Computed values

compound	space group	system	theory	result
Pt8Al	I4/mmm, no. 139	-1% [001] uniaxial strain	vdW-DF-C09	near-Fermi-level density of states (DOS, window half-width ≈ 0.2 eV) 0.914 states/eV per atom; elastic strain energy 0.667 meV atom⁻¹; uniaxial stress (tension positive) -1.470 GPa
Ta5V2	R-3m, no. 166	-	SCAN	near-Fermi-level density of states (DOS, window half-width ≈ 0.2 eV) 1.450 states/eV per atom